Within r2SCAN, monoclinic Na₂CeNpS₄ (sodium cerium neptunium sulfide) (space group P2/m) is found to have an occupation n_3p per S atom of 4.8 and an occupied S 3p band centre relative to the VBM of -3.28 eV. Within r²SCAN+rVV10, monoclinic La₆P₂Te₃S (space group C2/m) (remark: metallic, and in good metals electrons carry most of the heat) is found to have a B/G ratio of 1.81, a v_l of 4.47 km s⁻¹, a v_t of 2.53 km s⁻¹, an average sound velocity of 2.81 km s⁻¹, a Debye temperature of 269 K and a lower limit of lattice thermal conductivity of 0.55 W/mK. Within r²SCAN+rVV10, monoclinic PaSn₂Br₈ (protactinium tin bromide) (space group C2/m) is found to have a volume of 35.2 Å³ per atom. Within r2SCAN, monoclinic Ni-Cu compound NiCu (space group C2/m) is found to have a compression modulus of 191 GPa.